Relaxed structures from a DFT study of interstitial Co in HfZrO4 (P-1)

They can include metastable forms and reference structures, such as a clean host or a free molecule. Learned potentials proposed many of the starting structures, and made any amorphous part.

A periodic cell (CoHf12O48Zr12, charge +2, net moment 3 μB), relaxed in DD-RSH-CAM:
73
Lattice="-6.0065 5.1987 -5.2178 -6.0416 -5.2094 -5.2139 -3.3502 0.0228 10.493" pbc="T T T"
O -8.592 -0.884 -7.064
Zr -10.316 0.136 -6.708
Hf -7.431 -2.385 -6.354
O -9.025 1.739 -6.051
Hf -7.116 2.82 -6.121
O -10.94 -1.292 -5.3
O -6.354 -3.975 -5.168
O -11.338 1.255 -5.096
O -6.192 1.269 -5.051
O -8.105 -1.732 -4.432
O -8.053 3.461 -4.388
Hf -9.825 -2.822 -4.09
Hf -9.811 2.399 -4.11
Zr -12.048 -0.222 -3.667
Zr -6.94 -0.227 -3.671
O -8.617 0.888 -3.4
O -5.297 -1.401 -2.74
O -10.478 -1.341 -2.703
O -5.321 3.846 -2.675
O -5.841 -3.883 -2.511
O -5.769 1.319 -2.452
O -10.921 1.353 -2.454
O -12.78 -0.874 -1.783
O -7.636 -0.887 -1.814
O -2.481 -0.938 -1.785
O -7.645 4.304 -1.783
Zr -14.476 0.227 -1.517
Zr -9.359 0.221 -1.494
Zr -4.242 0.231 -1.476
Hf -6.471 -2.395 -1.069
Hf -6.471 2.792 -1.044
O -8.175 -3.481 -0.76
O -3.064 1.718 -0.786
O -8.18 1.71 -0.742
O -10.03 -1.252 -0.096
O -4.885 -1.28 -0.11
O -10.498 1.288 0.174
O -5.353 1.261 0.161
O -12.318 -1.71 0.85
O -7.203 -1.701 0.806
O -7.208 3.49 0.824
Hf -8.912 -2.783 1.108
Hf -8.912 2.404 1.133
Zr -11.141 -0.223 1.54
Zr -6.024 -0.212 1.559
Zr -0.907 -0.218 1.581
O -7.738 -4.296 1.847
O -12.902 0.946 1.848
O -2.602 0.883 1.847
O -7.748 0.895 1.878
O -9.614 -1.311 2.516
O -4.462 -1.344 2.518
O -9.542 3.892 2.575
O -10.062 -3.837 2.739
Co -12.367 2.614 2.668
O -10.087 1.41 2.803
O -4.905 1.35 2.767
O -6.766 -0.878 3.464
Zr -8.443 0.235 3.735
Zr -3.335 0.231 3.731
Hf -5.572 -2.39 4.174
Hf -5.558 2.831 4.154
O -7.33 -3.451 4.452
O -7.279 1.742 4.496
O -9.192 -1.261 5.115
O -4.045 -1.246 5.16
O -9.029 3.984 5.233
O -4.443 1.301 5.364
O -6.358 -1.731 6.115
Hf -8.267 -2.811 6.186
Hf -7.952 2.394 6.418
Zr -5.067 -0.127 6.772
O -6.791 0.892 7.128

A periodic cell (CoHf12O48Zr12, charge -1), relaxed in DD-RSH-CAM:
73
Lattice="-6.0065 5.1987 -5.2178 -6.0416 -5.2094 -5.2139 -3.3502 0.0228 10.493" pbc="T T T"
O -8.567 -0.847 -7.067
Zr -10.254 0.241 -6.693
Hf -7.402 -2.379 -6.35
Hf -7.343 2.838 -6.284
O -9.042 1.72 -5.989
O -10.957 -1.229 -5.311
O -6.53 -3.803 -5.177
O -11.346 1.306 -5.05
O -6.253 1.264 -5.08
O -8.185 -1.645 -4.47
O -8.082 3.519 -4.447
Hf -9.836 -2.796 -4.122
Hf -9.779 2.42 -4.104
Zr -6.94 -0.251 -3.695
Zr -12.057 -0.194 -3.661
O -8.615 0.928 -3.358
O -5.401 -1.374 -2.734
O -10.488 -1.321 -2.705
O -5.332 3.778 -2.661
O -5.812 1.301 -2.468
O -5.821 -3.861 -2.409
O -10.925 1.37 -2.439
O -12.788 -0.884 -1.798
O -7.699 -0.905 -1.815
O -2.535 -0.891 -1.826
O -7.65 4.326 -1.807
Zr -9.369 0.245 -1.492
Zr -4.237 0.206 -1.51
Zr -14.487 0.286 -1.437
Hf -6.471 -2.364 -1.066
Hf -6.466 2.833 -1.064
O -8.17 1.724 -0.753
O -3.121 1.766 -0.831
O -8.175 -3.48 -0.739
O -10.051 -1.249 -0.091
O -4.909 -1.247 -0.109
O -5.373 1.292 0.149
O -10.475 1.3 0.163
O -7.231 -1.672 0.815
O -7.213 3.519 0.809
O -12.337 -1.727 0.881
Co -13.748 -0.306 0.886
Hf -8.936 -2.818 1.124
Hf -8.917 2.425 1.126
Zr -6.041 -0.184 1.543
Zr -0.822 -0.139 1.521
Zr -11.082 -0.185 1.583
O -7.726 -4.275 1.847
O -7.737 0.931 1.861
O -12.767 0.957 1.879
O -2.596 0.976 1.855
O -9.566 -1.312 2.527
O -4.46 -1.308 2.501
O -9.593 3.873 2.542
O -10.089 -3.817 2.718
O -10.024 1.361 2.796
O -4.92 1.383 2.753
O -6.731 -0.789 3.438
Zr -3.319 0.255 3.7
Zr -8.465 0.244 3.76
Hf -5.593 -2.329 4.166
Hf -5.565 2.834 4.159
O -7.385 -3.257 4.32
O -7.281 1.733 4.505
O -9.192 -1.215 5.134
O -3.999 -1.235 5.13
O -9.071 3.914 5.175
O -4.463 1.293 5.353
O -6.327 -1.709 6.037
Hf -8.123 -2.885 6.251
Hf -8.052 2.311 6.404
Zr -5.135 -0.225 6.77
O -6.852 0.859 7.087

A periodic cell (CoHf12O48Zr12, charge -1, net moment 2 μB), relaxed in DD-RSH-CAM with forces of up to 0.11 eV/Å left:
73
Lattice="-6.0065 5.1987 -5.2178 -6.0416 -5.2094 -5.2139 -3.3502 0.0228 10.493" pbc="T T T"
O -8.557 -0.835 -7.044
Zr -10.242 0.267 -6.681
Hf -7.405 -2.38 -6.35
Hf -7.373 2.824 -6.313
O -9.049 1.704 -5.922
O -10.963 -1.231 -5.322
O -6.537 -3.819 -5.19
O -6.257 1.221 -5.086
O -11.369 1.306 -5.042
O -8.186 -1.655 -4.461
O -8.109 3.525 -4.443
Hf -9.847 -2.795 -4.125
Hf -9.788 2.417 -4.083
Zr -6.946 -0.258 -3.697
Zr -12.074 -0.182 -3.643
O -8.616 0.923 -3.34
O -5.266 3.852 -2.751
O -5.404 -1.36 -2.728
O -10.507 -1.32 -2.703
O -5.815 1.346 -2.475
O -5.807 -3.859 -2.435
O -10.93 1.368 -2.433
O -7.698 -0.901 -1.806
O -2.547 -0.888 -1.838
O -7.618 4.331 -1.827
O -12.802 -0.858 -1.739
Zr -9.365 0.248 -1.481
Zr -4.246 0.21 -1.516
Hf -6.473 -2.367 -1.07
Hf -6.459 2.846 -1.075
O -8.16 1.738 -0.751
O -3.128 1.771 -0.835
O -8.174 -3.484 -0.748
O -10.042 -1.246 -0.089
O -4.915 -1.249 -0.11
O -5.379 1.294 0.144
O -10.47 1.303 0.171
O -7.233 -1.679 0.811
O -7.208 3.523 0.816
O -12.292 -1.777 0.912
Co -13.634 -0.31 0.914
Hf -8.942 -2.81 1.114
Hf -8.91 2.425 1.123
Zr -6.043 -0.187 1.536
Zr -0.843 -0.151 1.48
Zr -11.072 -0.162 1.624
O -2.6 0.967 1.841
O -7.748 -4.275 1.858
O -7.731 0.925 1.855
O -12.672 1.093 2.013
O -9.557 -1.314 2.537
O -4.461 -1.304 2.505
O -9.61 3.878 2.509
O -10.117 -3.81 2.707
O -9.994 1.361 2.802
O -4.915 1.381 2.751
O -6.74 -0.814 3.426
Zr -3.319 0.251 3.694
Zr -8.558 -4.932 3.765
Zr -8.461 0.228 3.764
Hf -5.597 -2.338 4.167
Hf -5.56 2.837 4.163
O -7.359 -3.318 4.356
O -7.275 1.731 4.493
O -9.185 -1.245 5.138
O -3.996 -1.237 5.114
O -9.162 3.829 5.109
O -4.459 1.291 5.337
O -6.334 -1.686 6.018
Hf -8.095 -2.874 6.26
Hf -8.063 2.301 6.37
Zr -5.147 -0.214 6.751
O -6.877 0.844 7.075
